DFT results

La6As2SeS3 (space group C2/m), neutral La vacancy (next to 2 As, 3 S and 1 Se), 36-atom cell by DFT (r2SCAN) => mean outward shift of the defect site's first shell of neighbours 0.066 Å, largest shift of a host atom 0.125 Å
ordered Mg0.5Cd0.5S0.75Se0.25 (space group No. 65), neutral S vacancy (next to 4 Cd and 2 Mg), 32-atom supercell by DFT (r2SCAN) => mean outward shift of the defect site's first shell of neighbours -0.161 Å, largest shift of a host atom 0.870 Å
Si3TaTi2 (space group No. 10), neutral Si vacancy (next to 4 Si, 4 Ta and 4 Ti), 36-atom supercell by DFT (r2SCAN) => mean outward shift of the defect site's first shell of neighbours -0.055 Å, largest shift of a host atom 0.463 Å
La4PtZn3 (space group No. 123), neutral La-on-Zn antisite (14-fold site), 32-atom supercell by DFT (r2SCAN) => mean outward shift of the defect site's first shell of neighbours 0.054 Å, largest shift of a host atom 0.593 Å
InN7Sc6 (space group No. 148), neutral Sc vacancy, 28-atom supercell by DFT (r2SCAN) => mean outward shift of the defect site's first shell of neighbours 0.149 Å, largest shift of a host atom 0.170 Å
AsF5ORb2 (space group No. 107), neutral Rb vacancy, 36-atom supercell by DFT (r2SCAN) => mean outward shift of the defect site's first shell of neighbours 0.110 Å, largest shift of a host atom 0.213 Å
Hf2NbO8V (space group No. 35), neutral O vacancy (site 2 of 4), 24-atom supercell by DFT-PBEsol => mean outward shift of the defect site's first shell of neighbours 0.122 Å, largest shift of a host atom 0.212 Å
FeCo2PtNi4 (space group Pmmm), neutral Ni-on-Co antisite, 32-atom cell by DFT (r2SCAN) => mean outward shift of the defect site's first shell of neighbours -0.001 Å, largest shift of a host atom 0.016 Å
MgPt4PdSb (space group P4/mmm), neutral Sb-on-Pt antisite, 28-atom cell by DFT (r2SCAN) => mean outward shift of the defect site's first shell of neighbours 0.052 Å, largest shift of a host atom 0.170 Å
BiGaPd2Ti2 (space group No. 122), neutral Pd-on-Bi antisite, 24-atom supercell by DFT (r2SCAN) => mean outward shift of the defect site's first shell of neighbours -0.014 Å, largest shift of a host atom 0.080 Å
CaMgY2 (space group No. 99), neutral Y-on-Mg antisite, 32-atom supercell by DFT (r2SCAN) => mean outward shift of the defect site's first shell of neighbours 0.042 Å, largest shift of a host atom 0.120 Å
CuLa2Pt4Si3 (space group No. 21), neutral La vacancy, 40-atom supercell by DFT-PBEsol => mean outward shift of the defect site's first shell of neighbours -0.021 Å, largest shift of a host atom 0.089 Å
Ba4Bi2S (space group No. 12), neutral S vacancy, 28-atom supercell by DFT (r2SCAN) => mean outward shift of the defect site's first shell of neighbours 0.109 Å, largest shift of a host atom 0.225 Å
Ti3In (space group Fm-3m), neutral In vacancy, 32-atom cell by DFT (r2SCAN) (remark: doubtful) => mean outward shift of the defect site's first shell of neighbours -0.397 Å, largest shift of a host atom 0.596 Å
ordered SnS0.75Se0.5Te0.75 (space group No. 156), neutral S-on-Sn antisite (site 2 of 4), 36-atom supercell by r²SCAN+D3(BJ) => mean outward shift of the defect site's first shell of neighbours 0.033 Å, largest shift of a host atom 0.255 Å
Ag3GeS4 (space group No. 121), neutral Ge vacancy, 32-atom supercell by DFT (r2SCAN) => mean outward shift of the defect site's first shell of neighbours -0.246 Å, largest shift of a host atom 0.276 Å